Crystal; Case; Functional; Remark; Result
hydroxylated monoclinic (-111) HfO2 with surface densities of 2.3 × 10¹⁴ cm⁻² terminal OH, 2.3 × 10¹⁴ cm⁻² bridging OH and 2.3 × 10¹⁴ cm⁻² H2O; "surface Hf atom (bonded to 6 O; 2.3 Å below the adsorbate-free surface's top heavy atom) beside intact adsorbed Hf(NMe2)4, surface concentration Γ = 0.76 nm⁻²"; HSE06 ΔSCF on r2SCAN+rVV10 geometries; "its lab check passed, but had no case like this; at best metastable, as a reacted form is lower; a bond of the surface opens; less sure for a transition metal in a compound"; Hf 4f7/2 chemical shift referenced to the substrate's own Hf 4f7/2 line 0.10 eV
Ge(100)-(2×1), with one SH and one H on each dimer, and every SH on the same side of the row; "Hf atom (in C6H18HfN3; bonded to 3 N, and to S of the surface) of the adsorbed product of the step S-H* + Hf(NMe2)4 → S-Hf(NMe2)3* + HNMe2, coverage 0.78 per nm²"; PBEsol ΔSCF on r2SCAN+rVV10 geometries; "not checked against measurements; the product may have lower forms; less sure for a transition metal in a compound"; ΔBE(Hf 4f7/2) vs. Hf bound to 4 N in Hf(NMe2)4(g) -0.02 eV